## YRuPO [P4/nmm]
SevenNet-l3i5 (machine-learned potential) results
modulus of rigidity (Hill average): 42.93 GPa
Hill-averaged Young's modulus: 115.4 GPa
elastic constant C11: 229.3 GPa
elastic constant C12: 122.5 GPa
elastic constant C13: 70.33 GPa
elastic constant C33: 159.2 GPa

## MgWSe4 [P2/c]
PET-OMat-S (machine-learned potential) results
modulus of rigidity (Hill average): 11.02 GPa
Hill-averaged Young's modulus: 30.76 GPa
ν_VRH: 0.396
longitudinal wave speed c_L in a polycrystal: 3.268 km s⁻¹
isotropic aggregate V_S: 1.355 km s⁻¹
Debye temperature (elastic): 157.9 K

## In₇P₅As₂ [R3m]
PET-OMat-S (machine-learned potential) results
modulus of rigidity (Hill average): 29.34 GPa
Hill-averaged Young's modulus: 74.69 GPa
elastic constant C11: 100.2 GPa
elastic constant C12: 35.37 GPa
elastic constant C13: 28.67 GPa
elastic constant C33: 107.7 GPa

## V₃In [Cmmm]
SevenNet-l3i5 (machine-learned potential) results
remark: doubtful: the cell is unstable against strain in DFT
modulus of rigidity (Hill average): 30.90 GPa
Hill-averaged Young's modulus: 87.35 GPa
ν_VRH: 0.413
longitudinal wave speed c_L in a polycrystal: 5.412 km s⁻¹
isotropic aggregate V_S: 2.079 km s⁻¹
Debye temperature (elastic): 281.3 K